formula, case, functional, remark, result
an O vacancy with added N near the interface of amorphous Al2O3 on amorphous In3GaZn2O8, 2.6 Å into the amorphous In3GaZn2O8 from interface 1, DFT (r2SCAN), one site in one model; shallow levels aren't counted; the defect moves or rebonds away from this site; includes a wider rearrangement of the stack; a more oxidized form may be more stable, stable charge with the Fermi level at the VBM of amorphous In3GaZn2O8 5 e
Ga on Hf's site near the interface of amorphous HfO2 on amorphous In3GaZn2O8, "0.7 Å into the amorphous HfO2 from interface 2, at a site bonded to 8 O", DFT (r2SCAN), one site in one model; shallow levels aren't counted, stable charge with the Fermi level at the VBM of amorphous In3GaZn2O8 0.00 e; stable charge with the Fermi level at the CBM of amorphous In3GaZn2O8 -1 e